Simulation summary

r²SCAN on r²SCAN+rVV10 geometries run on clean a-Al2O3 slab, surface Al atom (bonded to 4 O; 2.4 Å below the adsorbate-free surface's top heavy atom) beside reacted HfCl4 (split into Cl3Hf (on Al and O) and Cl (on Al)), 0.90 nm⁻² coverage (remark: one small patch, and a learned potential made the glass; other products may be lower) finished: Q_Bader of Al (ground state) = 2.48 e, Bader atomic charge q(Al) in the core-hole final state, hole charge counted = 2.94 e